- the aqueous reaction Si(OH)2(OSiH3)(CH2NH2) + H3PO4 → Si(OH)2(CH2NH2)(OP(O)(OH)2) + SiH3(OH), undissociated molecules at 1 mol/L in pure water, no explicit solvent: ωB97M-V/C-PCM//B3LYP-D4 (remark: checked against only a few measurements) ΔG_rxn at 25 °C -40.4 kJ mol⁻¹
- the aqueous reaction H3PO4 + Al(OH)2(NHAlCl2(H2O))(H2O) → P(O)(OH)2(OAlCl2(H2O)) + Al(OH)2(NH2)(H2O), undissociated molecules at 1 mol/L in pure water, no explicit solvent: LC-ωPBE-D3(BJ)/SMD//B3LYP-D4 (remark: checked against only a few measurements) ΔG_rxn at 25 °C -56.6 kJ mol⁻¹
- the aqueous reaction H2O2 + [Si(OH)3(OB(OH)3)]⁻ → Si(OH)3(OOH) + [B(OH)4]⁻, undissociated molecules at 1 mol/L in pure water, no explicit solvent: ωB97M-V/SMD//B3LYP-D4 (remark: checked against only a few measurements; continuum solvation is poor at so high a charge) ΔG_rxn at 25 °C 35.0 kJ mol⁻¹, change in electronic energy on reaction 46.8 kJ mol⁻¹
- aqueous reaction Cl2 + Si2H6 → SiH3Cl + SiH3Cl, undissociated species, c = 1 mol/L, pure H2O as implicit solvent only: ωB97M-V/SMD//B3LYP-D4 (remark: checked against only a few measurements) ΔG_rxn at 25 °C -361.0 kJ mol⁻¹, change in electronic energy on reaction -363.8 kJ mol⁻¹
- formation of HfF4 and Hf(OH)3(NH2) from HF and Hf(OH)3(NHHfF3) in aqueous solution, undissociated species, c = 1 mol/L, pure H2O as implicit solvent only: ωB97M-V/C-PCM//B3LYP-D4 (remark: checked against only a few measurements) ΔG_rxn at 25 °C -91.0 kJ mol⁻¹
- Si(OH)3(OC(O)(CH3)) + HF → CH3COOH + SiF(OH)3 (in water), undissociated species, c = 1 mol/L, pure H2O as implicit solvent only: DLPNO-CCSD(T)/CBS//B3LYP-D4 plus ωB97M-V/SMD solvation (remark: checked against only a few measurements; the continuum hydrates HF too weakly) ΔG_rxn at 25 °C -57.7 kJ mol⁻¹
- formation of H2O and Al(OH)2(OPH2)(H2O) from H2O2 and Al(OH)2(PH2)(H2O) in aqueous solution, undissociated species, c = 1 mol/L, pure H2O as implicit solvent only: LC-ωPBE-D3(BJ)/SMD//B3LYP-D4 (remark: checked against only a few measurements) ΔG_rxn at 25 °C -405.0 kJ mol⁻¹
- formation of CH3(NH2) and SiF4 from SiF3(NHCH3) and HF in aqueous solution, undissociated species, c = 1 mol/L, pure H2O as implicit solvent only: ωB97M-V/SMD//B3LYP-D4 (remark: checked against only a few measurements; the continuum hydrates HF too weakly) ΔG_rxn at 25 °C -50.2 kJ mol⁻¹, change in electronic energy on reaction -49.6 kJ mol⁻¹
- formation of ZnBr(OH)(H2O)2 and TeH2 from HBr and Zn(OH)(TeH)(H2O)2 in aqueous solution, undissociated species, c = 1 mol/L, pure H2O as implicit solvent only: ωB97M-V/C-PCM//B3LYP-D4 (remark: checked against only a few measurements) ΔG_rxn at 25 °C -44.5 kJ mol⁻¹
- reaction of Sn(OH)3(OSnF2(OH)) with HCl in water to yield SnF2Cl(OH) and Sn(OH)4, undissociated species, c = 1 mol/L, pure H2O as implicit solvent only: PBE0-D3(BJ)/SMD//B3LYP-D4 (remark: checked against only a few measurements) ΔG_rxn at 25 °C -62.8 kJ mol⁻¹
- the aqueous reaction Si(OH)3(OC(O)(CH3)) + H3PO4 → CH3COOH + Si(OH)3(OP(O)(OH)2), undissociated molecules at 1 mol/L in pure water, no explicit solvent: DLPNO-CCSD(T)/CBS//B3LYP-D4 plus ωB97M-V/SMD solvation (remark: checked against only a few measurements) ΔG_rxn at 25 °C -16.8 kJ mol⁻¹
- the aqueous reaction HF + SiF3(OGa(OH)2(H2O)) → SiF4 + Ga(OH)3(H2O), undissociated molecules at 1 mol/L in pure water, no explicit solvent: r2SCAN-D4/SMD//B3LYP-D4 (remark: checked against only a few measurements; the continuum hydrates HF too weakly) ΔG_rxn at 25 °C 5.5 kJ mol⁻¹